Simulation summary

Q: What does CHGNet 0.3.0+D3(BJ) (machine-learned potential) give for GaAl₂N₃ (space group Immm) (-0.8% uniaxial strain along [100])?
A: The energy difference ΔE with respect to the unstrained lattice is 0.515 meV per atom and the applied uniaxial stress (σ > 0 for tension) is -2.465 GPa.

Task: estimate the PET-OMat-S (machine-learned potential) result for La₃FeAl₂O₉ (space group P4/mmm) (-3.6% biaxial strain in the (001) plane, other dimensions held).
Answer: energy difference ΔE with respect to the unstrained lattice 43.83 meV per atom and average in-plane normal stress (+ tensile, − compressive) -19.53 GPa

Task: estimate the PET-MAD-S 1.6 (machine-learned potential) result for Sc₃InN₄ (space group P4/mmm) (+2% uniaxial strain along [100]).
Answer: energy difference ΔE with respect to the unstrained lattice 4.923 meV per atom and applied uniaxial stress (σ > 0 for tension) 6.676 GPa

Task: estimate the MACE-MPA-0 (machine-learned potential) result for ZrNbN₂ (space group P4/mmm) (-0.5% biaxial strain in the (001) plane).
Answer: energy difference ΔE with respect to the unstrained lattice 1.088 meV per atom and average in-plane normal stress (+ tensile, − compressive) -3.043 GPa

Task: estimate the PET-MAD-S 1.6 (machine-learned potential) result for HfZr3O8 (space group Pmm2) (+1% uniaxial strain along [010]).
Answer: energy difference ΔE with respect to the unstrained lattice 0.820 meV per atom and applied uniaxial stress (σ > 0 for tension) 2.422 GPa

Task: estimate the PET-OMAD-S (machine-learned potential) result for NiAs-type MoN (space group P63/mmc) (-1.5% uniaxial strain along [0001]).
Answer: energy difference ΔE with respect to the unstrained lattice 3.705 meV per atom and applied uniaxial stress (σ > 0 for tension) -8.222 GPa

Task: estimate the PBEsol result for zincblende germanium carbide (-2% biaxial strain in the (001) plane).
Answer: energy difference ΔE with respect to the unstrained lattice 11.35 meV per atom and average in-plane normal stress (+ tensile, − compressive) -7.777 GPa

Q: What does PET-OMAD-S (machine-learned potential) give for MgZnAl₄O₈ (space group F4̄3m) (+3.6% biaxial strain in the (001) plane)?
A: The energy difference ΔE with respect to the unstrained lattice is 17.88 meV per atom and the average in-plane normal stress (+ tensile, − compressive) is 8.006 GPa.

Q: What does PBE+D3(BJ) give for InGaSeTe (space group P3m1) (+2.25% shear strain between [0001] and [11-20])?
A: The energy difference ΔE with respect to the unstrained lattice is 0.463 meV per atom and the stress in shear is 0.220 GPa.

Task: estimate the LDA result for PbSnO2 (space group P4mm) (+1.5% uniaxial strain along [110]).
Answer: energy difference ΔE with respect to the unstrained lattice 1.769 meV per atom and applied uniaxial stress (σ > 0 for tension) 2.119 GPa

Task: estimate the SevenNet-0 (machine-learned potential) result for Sr₂ZrRuO₆ (space group I4/m) (+1.2% uniaxial strain along [100]).
Answer: energy difference ΔE with respect to the unstrained lattice 0.876 meV per atom and applied uniaxial stress (σ > 0 for tension) 1.742 GPa

Q: What does PET-OMat-S (machine-learned potential) give for CdHgZn₃S₅ (space group R3m) (+1.6% biaxial strain in the (0001) plane, other dimensions held)?
A: The energy difference ΔE with respect to the unstrained lattice is 4.745 meV per atom and the average in-plane normal stress (+ tensile, − compressive) is 2.015 GPa.